First-principles data

benzene adsorbed on α-quartz SiO2(0001) with 9.7 geminal silanols per nm², molecularly adsorbed at 0.70 per nm² by r2SCAN+rVV10 -> shortest nonbonded distance from adsorbate H to surface O 2.78 Å